Calculated properties

At the harmonic transition-state theory on r²SCAN+rVV10//rev-vdW-DF2 level, the reaction CH3CH(CH3)OH* → CH3CH(CH2)OH* + H* on Ru(0001) precovered with 2.9 tmm per nm² (1.02 nm² cell, tmm: trimethylenemethane) (remark: the same calculation in rev-vdW-DF2 missed its lab check on clean surfaces' barriers; may be too fast, as any rise to the separated fragments isn't counted) shows a base-10 logarithm of the forward reaction rate constant in s⁻¹ at 200 °C of 0.7, a base-10 logarithm of the forward reaction rate constant in s⁻¹ at 300 °C of 2.4, a base-10 logarithm of the forward reaction rate constant in s⁻¹ at 400 °C of 3.6 and a log10 of the probability of reaction per impinging gas molecule at 300 °C, provided the layer does not block it of -10.0. According to harmonic transition-state theory on RPBE//rev-vdW-DF2, the elementary step Ir(CH2CHCH2)3* → Ir(CH2CHCH2)2(CH2CHCH)* + H* on CO-covered Ir(211) with 7.7 preadsorbed CO per nm² (simulation cell of 1.82 nm² in the surface plane) (remark: may be too fast, as any rise to the separated fragments isn't counted; the reactant is unbound in this method, so this means little) has a base-10 logarithm of the forward reaction rate constant in s⁻¹ at 200 °C of 4.2, a base-10 logarithm of the forward reaction rate constant in s⁻¹ at 300 °C of 5.7 and a base-10 logarithm of the forward reaction rate constant in s⁻¹ at 400 °C of 6.8.